bare amorphous InGaZnO4 substrate, O atom (bonded to C) of intact adsorbed CO, adsorbed at a surface density of 0.86 × 10¹⁴ per cm²; r²SCAN ΔSCF on r²SCAN+rVV10 geometries (remark: not checked against measurements; one small patch, and a learned potential made the glass; a bond of the surface opens); core-level O 1s binding-energy shift (relative to O bonded to C in gaseous CO): -6.05 eV; initial-state part of the O 1s shift (relative to O bonded to C in gaseous CO): -2.75 eV; final-state (screening) part of the O 1s shift (relative to O bonded to C in gaseous CO): -3.30 eV
clean In2O3(111) slab with the bixbyite structure, reaction InCl3* + PEt3(g) → InCl3(PEt3)* at a top In atom (originally bonded to 5 O), 1.78 nm² slab cell; r²SCAN+rVV10 (remark: not checked against measurements; a state may be metastable; the last uptake includes an O atom's return to its site); reaction energy of the ligand's uptake: -1.37 eV
amorphous oxide with a metal composition of In:Ga:Zn = 4:2:3, O atom (neighbours In at 2.06 Å (which has 5 O), Zn at 2.07 Å (4 O), In at 2.13 Å (5 O), In at 2.30 Å (6 O); 2.76 Å from the defect) at interstitial H (charge -1; as H on metal; nearest metals Zn at 1.7 Å, Zn at 1.8 Å, In at 2.4 Å, In at 3.2 Å and Ga at 3.2 Å); r²SCAN (remark: such values missed their lab check; a learned potential made the glass; usually not the lowest form at this charge; includes a lasting rearrangement of the glass; the sign means little, as η is near 1); quadrupole coupling C_Q of ¹⁷O: 2.10 MHz; field-gradient asymmetry η: 0.89
cleavage of one H atom from adsorbed CH3CH to form CH2CH* and H* on the Sc/Si termination of ScSi(010) (axes chosen so that c < a < b); rev-vdW-DF2; C-H distance in the transition state (breaking bond): 1.75 Å; magnitude of the transition state's imaginary frequency (rigid slab): 737 cm-1; net Bader charge on the adsorbate in the transition state: -1.19 e; zero-point correction to the forward barrier: -0.12 eV
the reaction Ru(PhEt)* + O* → Ru(cyclo[C(CH2CH2)CHCHCHCHCH])* + OH* on Ru(10-15), PhEt: ethylbenzene; rev-vdW-DF2 (remark: this method puts whole depositions too far uphill); reaction energy (each species adsorbed separately): 0.05 eV
InGaZnO4 (R3m) with Sb on 6.25% of the Zn sites (7.7×10²⁰ cm⁻³), crystal with Ga and Zn in separate layers, periodic array of neutral dopants, at the undoped r2SCAN lattice, site symmetry m, no spin-orbit coupling; TASK on r²SCAN geometries (remark: the same calculation in HSE06 missed its lab check); calculated change in the band gap on doping (between the host-like band edges): 0.275 eV
elementary step CH3C(CH)N* + * → CH3CN* + CH* on Mo(110); RPBE//rev-vdW-DF2 (remark: not checked against measurements); reaction energy (each species adsorbed separately): -0.64 eV
orthorhombic HfO2(100) film on an amorphous Al2O3 substrate, O atom (bonded to 2 Al at 1.67 to 1.68 Å with an angle of 159°; 2.4 Å into the amorphous Al2O3 from the interface) in a stack; r²SCAN ΔSCF on HSE06 geometries (remark: atoms' shifts narrowly missed their lab check; one small model of the interface; the band offset between the layers probably has the wrong sign); core-level O 1s binding-energy shift (relative to the mean line inside the orthorhombic HfO2): -0.36 eV
AlN(10-10), with one NH2 on each top Al and one H on each top N, reaction N-H* + Sn(NMe2)4 → N-Sn(NMe2)3* + HNMe2 (first ligand exchange), 0.93 nm² cell; r²SCAN+rVV10; length of the new Sn-N bond in the product: 2.16 Å
interstitial C near the interface of SiO2 on the polar faces of 4H-SiC, 0.7 Å into the 4H-SiC from interface 2, the C face, (000-1), of 4H-SiC against SiO2, bonded to 1 C + 3 Si at charge +2, bonded to 1 C + 1 H + 2 Si at charge -2; HSE (remark: one site in one model; the defect moves or rebonds away from this site; its depth differs with its charge; this method missed its lab check); isotropic C-13 hyperfine coupling of the atom with the most spin (charge state -1): 79.7 MHz
H-terminated Si(001)-(2×1) apart from the reaction site, with one subsurface Ga atom directly below the reaction site, reaction B2H6(g) → BH3* + BH3(g) (dissociative adsorption) at the two atoms of one dimer (bare Si and bare Si), in-plane supercell area 2.36 nm²; r²SCAN+rVV10 (remark: not checked against measurements); adsorption energy before reaction (negative if bound): -0.30 eV; reaction energy (from the separated reactants to the separated products): 1.23 eV; reaction energy (from the separated reactants to the separated products, at the best site found): 0.36 eV
alpha-quartz silicon dioxide [P3221], sulfur atom occupying an oxygen lattice site, charge state +1, total spin 1/2, approximate point group C1; PBEsol on HSE06 geometries; net spin on all the O atoms: 0.29 electrons; net spin on all the S atoms: 0.71 electrons; net spin on all the Si atoms: 0.00 electrons
HfO2 (hafnia) [Pca21], carbon atom occupying an oxygen lattice site next to hydrogen at an interstitial site, charge -1, at a 4-fold site of O, C1 symmetry, local vibrational mode: the 3rd highest of 3; HSE06 at r²SCAN's lattice (remark: its lab check passed, but had no case like this; may lie within the host's longitudinal optical band); harmonic wavenumber: 804 cm-1
the gas-phase dissociation TeMe(vinyl) → Te(vinyl) + CH3; r²SCAN-D4//ωB97X-D3(BJ) (remark: not checked against measurements); bond dissociation energy at 0 K: 2.04 eV
an adlayer of OH on Co(0001), 0.85 nm² cell; rev-vdW-DF2; work function (9.4 per nm²): 3.58 eV; mean Bader charge per adsorbate (9.4 per nm²): -0.58 e
Ag (elemental silver) [Fm-3m], vacancy-mediated jump of one Zn solute atom into an adjacent vacant Ag site, d = 2.9 Å, Δ(x, y, z) = (0, 0.5, 0.5) in fractional coordinates; RPBE (remark: not checked against measurements); energy barrier: 0.31 eV